Calculated properties

Co-Ru-Al compound Co$_3$RuAl$_4$ (R$\bar{3}$m)
functional: DFT-r2SCAN
root-mean-square band velocity at E$_F$: 6.61 10⁵ m/s
unscreened plasma frequency along a: 4.63 eV
ω$_p$ (E ∥ b): 4.63 eV
intraband plasma frequency for c-axis polarisation: 3.99 eV

HfNi3 (Pm-3m)
functional: DFT-r2SCAN
root-mean-square band velocity at E$_F$: 4.50 10⁵ m/s
unscreened plasma frequency along a: 2.45 eV
ω$_p$ (E ∥ b): 2.45 eV
intraband plasma frequency for c-axis polarisation: 2.45 eV

C15 HfCo$_2$
functional: DFT-r2SCAN
root-mean-square band velocity at E$_F$: 3.61 10⁵ m/s
unscreened plasma frequency along a: 3.25 eV
ω$_p$ (E ∥ b): 3.25 eV
intraband plasma frequency for c-axis polarisation: 3.25 eV

CrB-type ThIr
functional: DFT-r2SCAN
root-mean-square band velocity at E$_F$: 6.82 10⁵ m/s
unscreened plasma frequency along a: 5.64 eV
ω$_p$ (E ∥ b): 4.86 eV
intraband plasma frequency for c-axis polarisation: 6.12 eV

yttrium cobalt silicide YCo$_2$Si$_2$ (I4/mmm)
functional: DFT-r2SCAN
root-mean-square band velocity at E$_F$: 4.68 10⁵ m/s
unscreened plasma frequency along a: 3.47 eV
ω$_p$ (E ∥ b): 3.47 eV
intraband plasma frequency for c-axis polarisation: 5.08 eV

Ta-Ni compound TaNi (Pmma)
functional: DFT-r2SCAN
root-mean-square band velocity at E$_F$: 4.59 10⁵ m/s
unscreened plasma frequency along a: 4.31 eV
ω$_p$ (E ∥ b): 7.11 eV
intraband plasma frequency for c-axis polarisation: 4.23 eV

Ta-Rh compound TaRh (Pmma)
functional: DFT-r2SCAN
root-mean-square band velocity at E$_F$: 5.13 10⁵ m/s
unscreened plasma frequency along a: 5.01 eV
ω$_p$ (E ∥ b): 6.71 eV
intraband plasma frequency for c-axis polarisation: 5.86 eV

Mn-Co-Al compound MnCo$_6$Al$_5$ (Cmmm)
functional: DFT-r2SCAN
root-mean-square band velocity at E$_F$: 3.14 10⁵ m/s
unscreened plasma frequency along a: 3.88 eV
ω$_p$ (E ∥ b): 2.76 eV
intraband plasma frequency for c-axis polarisation: 1.72 eV